monoclinic As₂TeS₂ [C2] was studied in a photovoltaic cell's simulation (drift-diffusion, with HSE06's gap and AMSET on r2SCAN's bands), where its power conversion efficiency (PCE) under sunlight equals 13.62 %, its solar cell fill factor in sunlight equals 79 %, its short-circuit photocurrent normalised to incident solar power equals 202 mA/W and its PV cell open circuit voltage under solar irradiation equals 0.86 V. Within a photovoltaic cell's simulation (drift-diffusion, with HSE06's gap and AMSET on r2SCAN's bands), YAsTe [Pnma] is found to have a power conversion efficiency (PCE) under sunlight of 0.25 %, a solar cell fill factor in sunlight of 27 %, a short-circuit photocurrent normalised to incident solar power of 496 mA/W and a PV cell open circuit voltage under solar irradiation of 0.02 V.